BaRhSnGe (space group No. 129) by DFT (r2SCAN) => reflectivity at 450 nm 47 %, reflectivity at 550 nm 47 %, reflectivity at 633 nm 59 %, reflectivity at 650 nm 60 %
Nb3V3Ir2 (space group Pmm2) by DFT (r2SCAN) => DOS(EF) 0.57 per eV per atom
KLiSnF6 (space group No. 163) by DFT (r2SCAN) => theoretical minimum direct band gap with spin-orbit coupling 6.64 eV
BiSc5Te4 (space group Immm) by r²SCAN+rVV10 => electric field gradient Vzz at Bi -0.76 ×10²¹ V/m², EFG asymmetry parameter η at the Bi site 0.60, Bi NQCC (absolute value) 7.79 MHz, highest-frequency Bi NQR line 1.26 MHz
NiRh3Al4 (space group P4/mmm) by DFT (r2SCAN) => CIELAB lightness 73, colour parameter a* 2, CIE b* 4, C* value in CIELAB color space 5
ilmenite-type cobalt titanium trioxide by GW (G₀W₀@r²SCAN) => theoretical lowest direct bandgap 2.53 eV, theoretical SOC-corrected band gap 2.47 eV, quasiparticle renormalization factor Z at the VBM 0.63, renormalisation factor Z at the conduction-band minimum 0.64 [experiment: band gap = 2.25 eV]
SrBiCuOSe2 (space group No. 11) by r²SCAN shifted to the HSE06 gap => refractive index extrapolated to infinite wavelength 2.92, high-frequency dielectric constant 8.54, 589 nm refractive index 3.43, birefringence in the long-wavelength limit 0.754, birefringence at 589 nm 1.352, absorption threshold for vertical transitions at α = 1 μm⁻¹ 2.00 eV
Co2NiCu (space group No. 99) by DFT (r2SCAN) => mean Bader charge on cobalt atoms 0.07 e, mean Bader charge on nickel atoms -0.10 e, mean Bader charge on copper atoms -0.04 e
SrTb2Se4 (space group Pnma) by r²SCAN+rVV10 (remark: 4f levels left out) => rate of change of the band gap with pressure -65.3 meV/GPa, theoretical volume deformation potential of the band gap aV 3.50 eV, theoretical direct-gap volume deformation potential aV 3.54 eV, bulk modulus 53.7 GPa
Li2ZrGeTe4 (space group No. 10) by hybrid DFT (HSE06) => theoretical lowest direct bandgap 0.64 eV, theoretical SOC-corrected band gap 0.12 eV, theoretical minimum direct band gap with spin-orbit coupling 0.56 eV
C8H14O6 (space group No. 4) by r²SCAN+rVV10 => E_form -0.49 eV atom⁻¹
Mg2ZrPd2 (space group Cmmm) by DFT (r2SCAN) => average Bader volume of Mg 11.8 Å3, average Bader volume of Zr 14.3 Å3, average Bader volume of Pd 28.6 Å3